Simulation summary

## HoScRe$_3$Os (space group No. 160)
DFT (r2SCAN) results
remark: 4f moments left out
magnetic moment: 0.00 μB/atom

## PbSnTa$_2$S$_4$ (space group No. 160)
r2SCAN+rVV10 results
magnetic moment: 0.00 μB/atom

## Ge$_7$PoO$_{16}$ (space group No. 3)
hybrid DFT (HSE06) results
magnetic moment: 0.00 μB/atom

## BaTb$_2$S$_4$ (space group No. 62)
DFT (r2SCAN) results
remark: 4f moments left out
magnetic moment: 0.00 μB/atom

## NaBaAlWO6 (space group F-43m)
DFT (r2SCAN) results
magnetic moment: 0.00 μB/atom

## Cs2NiTeS2 (space group P21/m)
r2SCAN+rVV10 results
magnetic moment: 0.00 μB/atom

## NiTe3 (space group P-3m1)
r2SCAN+rVV10 results
magnetic moment: 0.00 μB/atom

## Ce$_2$IrAg (space group No. 11)
DFT (r2SCAN) results
remark: the magnetic order is undecided
magnetic moment: 0.51 μB/atom